| Formula | Space group | System | Theory | Remark | Result |
|---|---|---|---|---|---|
| Si(CH3)(OC(CH3)(CHC(CH3)(O)))/Pt(111) | - | - | rev-vdW-DF2 | - | longest C-C bond length within the adsorbate 1.53 Å |
| amorphous indium gallium oxide with an atomic In:Ga ratio of 2:1 | - | O atom (bonded to 1 In and 2 Ga; 3.43 Å from the defect) at an O vacancy holding one H (charge +1; as H on metal; the missing O was bonded to 1 In and 2 Ga; nearest metals In at 1.6 Å, Ga at 1.9 Å, Ga at 3.2 Å, In at 3.2 Å and Ga at 3.3 Å) | HSE06 on r2SCAN geometries | such values missed their lab check; a learned potential made the glass; includes a lasting rearrangement of the glass | quadrupole coupling C_Q of ¹⁷O 5.20 MHz |
| (110) twin boundary in monoclinic HfO2 with Al substituted on a Hf site | - | charge -1, GB area of 1.15 nm² per solute atom | r2SCAN meta-GGA | not checked against measurements; no finite-size charge correction | segregation energy from a substitutional site in bulk HfO2 (negative if bound) (most stable site) -0.43 eV |
| Mg3CdTe4 | P-43m | Na on Cd's site, an ordered alloy | r2SCAN+rVV10 with HSE06 band edges + a polaron self-interaction correction | not converged with the cell's size; this method missed its lab check on levels | zero phonon line (electron capture at charge 0) 2.08 eV; relaxation energy (electron capture at charge 0) 0.40 eV; mean phonon energy (electron capture at charge 0) 24 meV; lower bound on the Huang Rhys factor (electron capture at charge 0) 16.9; classical barrier to nonradiative capture (electron capture at charge 0) 1.77 eV; emission width at 300 K (electron capture at charge 0) 0.35 eV |
| (0001) face of ruthenium with 25% of its hcp hollows filled by oxygen in a 2×2 superstructure | - | C atom (bonded to 3 H and Hf) of intact adsorbed Hf(MeCp)2Me(OMe), surface concentration Γ = 0.57 nm⁻² | RPBE ΔSCF on r2SCAN+rVV10 geometries | not checked against measurements; at best metastable, as a reacted form is lower | core-level C 1s binding-energy shift (relative to C bonded to 3 H and Hf in gaseous Hf(MeCp)2Me(OMe), after adding the adsorbate-free surface's work function) -0.51 eV |
| organosilicate glass (SiCOH) with CH2 as a quarter of its bridges (modelled as Si32C16O48H32) | - | reaction Si-O + H2S → Si-SH + H-O of one molecule with one Si-O bond, at one 1.63 Å bond picked as typical, with the attacked Si bonded to 4 O, and the leaving O to 2 Si at an angle of 144° to the bond | r2SCAN on r2SCAN+rVV10 geometries | barely checked against measurements; the glass is a bond-switching model; probably about 0.2 eV too low, to judge by coupled cluster on molecules | transition-state energy (relative to the free gas and the empty glass) 2.53 eV; activation barrier (from the molecule's lowest state beside the bond) 2.77 eV |
| gas-phase reaction TaCl5(NH3) → TaCl5 + NH3 | - | - | a collision-limit estimate on ωB97M(2)//PBE0-D3(BJ) | not checked against measurements | log10 of an upper bound on the high-pressure rate constant in s⁻¹ (200 °C) 4.3; log10 of an upper bound on the high-pressure rate constant in s⁻¹ (300 °C) 6.5; log10 of an upper bound on the high-pressure rate constant in s⁻¹ (400 °C) 8.1 |
| hydroxylated α-Al2O3(0001) with 15.3 bridging OH per nm² | - | reaction O-H* + SnMe(NMe2)3 → O-SnMe(NMe2)2* + HNMe2 (first ligand exchange), simulation cell of area 1.37 nm² | r2SCAN+rVV10 | not checked against measurements | adsorption energy before reaction (negative if bound) -1.15 eV; reaction energy (from the separated reactants to the separated products, at the best site found) -1.42 eV; reaction energy (from the separated reactants to the adsorbed products, before desorption) -0.47 eV |
| gas-phase dissociative electron attachment e⁻ + SbMe2(NHtBu) → SbMe(NHtBu) + CH3⁻ | - | - | r2SCAN-D4//ωB97X-D3(BJ) | not checked against measurements | thermochemical threshold energy at 0 K 2.33 eV |
| gaseous Fe(C6H6)(C4H6) | - | name: (benzene)(butadiene)iron | ωB97X-D3(BJ) | - | zero-point energy 5.268 eV |
| an O vacancy with added 2 H near the interface of SiO2 on the polar faces of GaN | - | 2.5 Å into the amorphous SiO2 from interface 1, the Ga face, (0001), of GaN against SiO2 | r2SCAN meta-GGA | one site in one model; the defect moves or rebonds away from this site; not checked against measurements | passivation reaction energy (negative if exothermic) exchanging atoms with H2 molecules (Fermi level at mid-gap of GaN) -0.94 eV |
| pseudomorphic Al0.25Ga0.75N/GaN(0001) | - | Ga atom (bonded to 3 N at 1.96 to 2.00 Å; 1.9 Å from the defect's centre; 3.5 Å into the Al0.25Ga0.75N from the interface at the N face (000-1) of GaN) at an N vacancy (charge 0; spin moment 1 μB; 4.1 Å into the Al0.25Ga0.75N from the interface at the N face (000-1) of GaN) in a stack | PBEsol ΔSCF on HSE06 geometries | atoms' shifts narrowly missed their lab check; one small model of the interface; the alloy is an ordered stand-in; the mean of any spin-split line | core-level Ga 2p binding-energy shift (relative to the same atom without the defect) -0.29 eV |
| fluorinated monoclinic HfO2(-111), with 18.3 F per nm² | - | reaction Hf* + 4 F* + 3 Htfac(g) → Hf vacancy + HfF(tfac)3(g) + 3 HF(g) (tfac = trifluoroacetylacetonate) at a top Hf atom (originally bonded to 6 F; already out on the surface, 6.3 Å from its lattice site), in a rebuilt form of the surface, 1.31 nm² cell | r2SCAN+rVV10 | this method missed its lab check on which materials etch; the surface has many rebuilt forms, and lower ones may exist; the surface is metastable, as it has a lower form | overall reaction energy per atom removed 2.12 eV |
| cation-codoped polar orthorhombic ZrO2 containing Ba (6.25% of cation sites) and Ta (12.5% of cation sites) | - | zero stress, one Zr26Ta4Ba2O64 SQS supercell, coherent switching path through the t-phase | r2SCAN+rVV10 | not checked against measurements | switching barrier 32.4 meV per formula unit; energy of the reversed state relative to the start, with the dopants left in place -14.7 meV per formula unit; spontaneous polarization (half the charge switched along c) 53.1 μC/cm² |
| SiO2(101) surface (α-cristobalite) bearing 4.9 OH/nm² as single silanols | - | reaction O-ZnMe* + H → O-Zn(CH2)* + H2 (hydrogen abstraction by a radical; following O-H* + ZnMe2 → O-ZnMe* + CH4; the grafted Zn is bonded to one O of the surface), surface supercell of 1.63 nm² | r2SCAN+rVV10 | - | zero-point correction to the activation barrier (from the adsorbed state) -0.07 eV; zero-point correction to the transition-state energy (relative to the separated reactants) -0.04 eV; zero-point correction to the adsorption energy before reaction 0.03 eV; zero-point correction to the reaction energy (from the separated reactants to the separated products) -0.10 eV |
| amorphous indium gallium oxide with an atomic In:Ga ratio of 1:1 | - | In atom (bonded to 6 O at 2.06 to 2.42 Å), defect-free, melt-quenched sample 5 | r2SCAN with semicore states | such values missed their lab check, which had only other elements; a learned potential made the glass | quadrupole coupling C_Q of ¹¹⁵In -100 MHz |